| compound | system | method | remark | quadrupole coupling C_Q of ¹¹⁵In [MHz] |
|---|---|---|---|---|
| a-InGaZnO$_4$ (cooling rate 3 K/ps) | In atom (bonded to 5 O at 2.08 to 2.28 Å), pristine, quenched model 8 | r2SCAN with semicore states | such values missed their lab check, which had only other elements; a learned potential made the glass | -149 |